near-interface O interstitial in the o-HfO2(100)/a-SiO2 stack, 0.1 Å into the orthorhombic HfO2 from interface 1, bonded to 4 Hf at charge +1, bonded to 3 Hf at charge -2 | DFT-r2SCAN (remark: one site in one model; shallow levels aren't counted; the defect moves or rebonds away from this site; its depth differs with its charge) | stable charge with the Fermi level at the VBM of orthorhombic HfO2: 1 e | stable charge with the Fermi level at the CBM of orthorhombic HfO2: -2 e
wurtzite AlN (space group No. 186), silver replacing aluminum (AgAl), charge +1, spin 3/2, about C3v symmetry, nucleus: Ag with 4 N at 2.12 to 2.13 Å, part of the defect and with the most spin | r2SCAN on HSE06 geometries | net spin on the atom (in its Voronoi cell): 0.581 electrons